Calculated properties

LAK on r2SCAN geometries predicts that a Zn atom (bonded to 4 O; 3.80 Å from the defect) at an O vacancy holding one H (charge +1; as H on metal; the missing O was bonded to 2 In and 1 Zn; nearest metals Zn at 1.8 Å, In at 2.1 Å, In at 2.1 Å, Ga at 3.3 Å and Zn at 3.5 Å) in amorphous InGaZnO4 (cooled at 3 K/ps) (remark: such values missed their lab check; a learned potential made the glass) has a quadrupole coupling C_Q of ⁶⁷Zn of -21.2 MHz.
r2SCAN+rVV10 gives 5-atom Ti cluster supported on α-cristobalite SiO₂(101) with a single-silanol density of 4.9 nm⁻² (most favorable stacked or standing-up configuration) (remark: may include a change of the surface itself) a shortest Ti-Ti distance within the cluster of 2.43 Å, a shortest distance to a surface O atom of 2.03 Å, a net Bader charge on the cluster of 2.47 e, a net Hirshfeld spin moment on the cluster of 2.0 μB and an adhesion energy against the free cluster frozen in this shape (positive if bound) of 4.13 eV.